Computed values

* ordered Cs<sub>0.5</sub>Rb<sub>0.5</sub>K<sub>2</sub>TeH [I4/mmm]: LDA reciprocal of the direction-averaged inverse hole effective mass 0.593 m0, G<sub>VRH</sub> 12.66 GPa, Hill-averaged Young's modulus 31.14 GPa, frequency of the highest optical mode at Γ in the computed cell 934.9 1/cm, Hill-averaged Poisson ratio 0.229, longitudinal sound velocity v<sub>l</sub> (polycrystalline) 3.209 km/s
* YInO<sub>2</sub>S [P4mm]: LAK (remark: doubtful) reciprocal of the direction-averaged inverse hole effective mass 0.805 m0
* SrCaS2 [R-3m]: r²SCAN reciprocal of the direction-averaged inverse hole effective mass 0.542 m0
* La6N2O2Se3S [Cm]: r²SCAN+D3(BJ)-ATM (remark: doubtful) reciprocal of the direction-averaged inverse hole effective mass 1.535 m0
* lead titanium oxide Pb<sub>2</sub>Ti<sub>3</sub>O<sub>8</sub> [C2/m]: MN15-L reciprocal of the direction-averaged inverse hole effective mass 0.640 m0
* potassium lutetium niobium oxide K<sub>3</sub>LuNb<sub>2</sub>O<sub>8</sub> [P-3m1]: LDA (remark: doubtful) reciprocal of the direction-averaged inverse hole effective mass 4.203 m0
* ZnInAsSe [R3m]: r²SCAN-L reciprocal of the direction-averaged inverse hole effective mass 0.112 m0
* intermetallic NaBeBi [P6<sub>3</sub>/mmc]: LDA reciprocal of the direction-averaged inverse hole effective mass 0.169 m0
* silver scandium indium telluride Ag<sub>3</sub>ScIn<sub>2</sub>Te<sub>6</sub> [C2]: PBEsol reciprocal of the direction-averaged inverse hole effective mass 0.332 m0, G<sub>VRH</sub> 10.04 GPa, Hill-averaged Young's modulus 28.03 GPa, Hill-averaged Poisson ratio 0.396, longitudinal sound velocity v<sub>l</sub> (polycrystalline) 3.187 km/s
* francium sodium tantalum oxide FrNa<sub>2</sub>TaO<sub>4</sub> [I-42m]: MS1 (remark: doubtful) reciprocal of the direction-averaged inverse hole effective mass 1.834 m0
* HfSiC<sub>2</sub> [P6<sub>3</sub>mc]: LDA reciprocal of the direction-averaged inverse hole effective mass 0.349 m0
* YMoN3 [Cmcm]: r²SCAN (remark: doubtful) reciprocal of the direction-averaged inverse hole effective mass 0.757 m0
* calcium magnesium silicide Ca<sub>5</sub>Mg<sub>3</sub>Si<sub>4</sub> [P-43m]: LDA (remark: doubtful) reciprocal of the direction-averaged inverse hole effective mass 7.646 m0
* NaGaGeSe<sub>4</sub> [I-4]: SCAN reciprocal of the direction-averaged inverse hole effective mass 0.750 m0
* ordered MgCuAs<sub>0.25</sub>P<sub>0.75</sub> [I4mm]: r²SCAN reciprocal of the direction-averaged inverse hole effective mass 0.163 m0, frequency of the highest optical mode at Γ in the computed cell 325.8 1/cm, energy relative to the composition-weighted average of MgCuAs and MgCuP in their P4/nmm forms 3.546 meV per atom
* ordered AlSb<sub>0.5</sub>As<sub>0.5</sub> [P-4m2], 1/1 SL: PBEsol reciprocal of the direction-averaged inverse hole effective mass 0.190 m0, G<sub>VRH</sub> 33.41 GPa, Hill-averaged Young's modulus 84.88 GPa, Hill-averaged Poisson ratio 0.270, estimated Vickers hardness (empirical correlation) 5.045 GPa, longitudinal sound velocity v<sub>l</sub> (polycrystalline) 5.139 km/s
* Na4OBrI [No. 107]: TASK (remark: doubtful) reciprocal of the direction-averaged inverse hole effective mass 3.792 m0
* CaCu2O4 [Pmna]: PBEsol (remark: doubtful) reciprocal of the direction-averaged inverse hole effective mass 2.536 m0
* sodium indium bromide NaInBr<sub>4</sub> [I-4]: r²SCAN+rVV10 reciprocal of the direction-averaged inverse hole effective mass 1.347 m0
* LaHfNbO6 [P-31c]: r²SCAN-L reciprocal of the direction-averaged inverse hole effective mass 2.110 m0
* SrSnSe2 [Cm]: vdW-DF-C09 (remark: doubtful: the gap is so narrow that the bands may be inverted) reciprocal of the direction-averaged inverse hole effective mass 0.070 m0
* potassium mercury chloride K<sub>2</sub>HgCl<sub>4</sub> [C2/m]: PBEsol (remark: doubtful) reciprocal of the direction-averaged inverse hole effective mass 1.480 m0
* AgTeS [P1]: PBEsol reciprocal of the direction-averaged inverse hole effective mass 0.785 m0, G<sub>VRH</sub> 11.93 GPa, Hill-averaged Young's modulus 32.19 GPa, frequency of the highest optical mode at Γ in the computed cell 482.8 1/cm, Hill-averaged Poisson ratio 0.349, longitudinal sound velocity v<sub>l</sub> (polycrystalline) 2.940 km/s
* ordered ZnS<sub>0.8</sub>Se<sub>0.2</sub> [R3m]: PBEsol reciprocal of the direction-averaged inverse hole effective mass 0.376 m0, G<sub>VRH</sub> 33.36 GPa, Hill-averaged Young's modulus 87.26 GPa, single-crystal elastic constant C11 128.8 GPa, single-crystal elastic constant C12 53.07 GPa